First-principles data

formula; space group; system; method; remark; result
HgMnRb2Cl6(10-10) slab; R-3, #148; film 8.4 angstroms in thickness; r2SCAN meta-GGA; not the ground state; valence band maximum below the vacuum level 5.57 eV
Ag6Cu; I4/mmm; -; DFT-LDA; -; electronic density of states near the Fermi level (within about 0.4 eV) 0.266 states/eV per atom
InZnY2; Fm-3m, #225; -; HSE06 hybrid DFT; -; "electronic density of states near the Fermi level (within about 0.2 eV) 0.507 states/eV per atom; average band velocity magnitude at EF 4.647 10⁵ m/s"
HfSnSi2O7; C2, #5; -; DFT (PBEsol); -; "isotropic shear modulus μ (Hill approximation) 62.45 GPa; isotropic Young's modulus in the Voigt–Reuss–Hill (VRH) scheme 160.1 GPa; Voigt-Reuss-Hill Poisson ratio ν_VRH 0.282"
Cu4CrSe4; I-42m; In substituting for Cr, 1 in 4; DFT (PBEsol); -; "electronic density of states near the Fermi level (within about 0.4 eV) 0.397 states/eV per atom; near-EF spin polarization 73.27 %; total spin magnetic moment of the cell 5.04 μ_B; largest local spin magnetic moment μ_spin 2.292 μ_B"
Mg2IrZn2; C2/c; Au substituting for Zn, 1 in 12; r2SCAN meta-GGA; -; "a 9.692 Å; unit-cell parameter b 4.859 Å; unit cell dimension c 7.088 Å; ⟨dNN⟩ (dopant site, 12-fold coordination) 2.808 Å; ΔV/V (per-atom volumes) 0.621 %"
VHf6Sb2; P31m, #157; neutral Hf vacancy (Vac_Hf) (14-fold site), 27-atom host supercell; DFT (PBEsol); -; electronic density of states near the Fermi level (within about 0.4 eV) 0.783 states/eV per atom
WNbO4(110) slab; I41md, #109; film 9.8 angstroms in thickness; HISS; -; valence band maximum below the vacuum level 5.33 eV
Ir4Fe; C2/m, #12; substitutional Al impurity at the Fe site (Al_Fe), 1 out of 6; DFT (PBEsol); -; substitutional energy -1.19 eV
Al3Ni2Ta(110) slab; P4/mmm, #123; film 6.1 angstroms in thickness; HISS+SOC; -; theoretical E_gap 0.00 eV
FeMgC2O6; R-3, #148; substitutional Cd impurity at the Fe site (Cd_Fe), 1 out of 4; r2SCAN meta-GGA; -; "electronic density of states near the Fermi level (within about 0.4 eV) 0.022 states/eV per atom; near-EF spin polarization -100 %; total spin magnetic moment of the cell 12 μ_B; largest local spin magnetic moment μ_spin 3.598 μ_B"
CuPt4La2Si3; C222, #21; substitutional As impurity at the Si site (As_Si) (5-fold site), 1 out of 9; SevenNet-0 (machine-learned potential); -; substitutional energy 0.35 eV
L12 Pd3Ti; -; substitutional Mn impurity at the Ti site (Mn_Ti), 1 out of 8; r2SCAN meta-GGA; -; substitutional energy 0.41 eV
ordered MgS0.5Te0.5(11-20) slab; R3m, #160; film 10.6 angstroms in thickness; r2SCAN meta-GGA; -; surface energy γ 0.37 J m⁻²
Al5In3P6As2; Pm, #6; substitutional Hg impurity at the In site (Hg_In) (site 2 of 3), 1 out of 6; GAM; doubtful: the moment doesn't fit the electron count, so bands are partly filled on this k-mesh; "total spin magnetic moment of the cell 0.676 μ_B; largest local spin magnetic moment μ_spin 0.099 μ_B"
Ba2P7I; P21/m, #11; substitutional Se impurity at the P site (Se_P) (site 5 of 5), 1 out of 28; DFT (PBEsol); -; theoretical occupied-unoccupied gap 0.122 eV
SiGeO4; I-4; -; DFT (PBEsol); -; "strong optical absorption onset E_onset at 10 μm⁻¹ 5.828 eV; reflectance (589 nm) 5.756 %; index of refraction at 589 nm 1.631; optical constant k at λ = 589 nm 0.000; index of refraction at 193 nm 2.060"
NbMoVS6; -; neutral S vacancy (Vac_S) (next to 2 Mo and 1 V) in a sheet, 27-atom cell, chemical potentials of the pure elements; DFT-LDA; doubtful: it includes the strain energy of another functional's geometry; energy of formation 2.86 eV
SnIr2Ba2Si; P4mm, #99; neutral Si vacancy (V_Si), 24-atom cell, chemical potentials of the pure elements; vdW-DF-C09; doubtful: it includes the strain energy of another functional's geometry; energy of formation 4.06 eV
AlPd5Sc2; Pbam, #55; substitutional Co impurity at the Pd site (Co_Pd) (next to 2 Al, 7 Pd and 4 Sc), 1 out of 20; DFT (PBEsol); -; electronic density of states near the Fermi level (within about 0.4 eV) 0.510 states/eV per atom
Al2Cs2P2S(010) slab; C2/m, #12; film 9.9 angstroms in thickness; r2SCAN meta-GGA; -; surface energy γ 0.45 J m⁻²
Zr3NbSi4C8; Pm; neutral Si vacancy (site 4 of 4), 32-atom cell; OFR2; doubtful: the average over energy may be far from the value at the Fermi level itself, and can even change the other way; electronic density of states near the Fermi level (within about 0.4 eV) 0.213 states/eV per atom
Sn2Cu2La3(100) slab; Immm, #71; film 4.4 angstroms in thickness; DFT-LDA; doubtful; work function φ 2.81 eV
SnLi2S2Se; Cmc21, #36; -; r2SCAN meta-GGA; -; V/N 23.3 Å^3/atom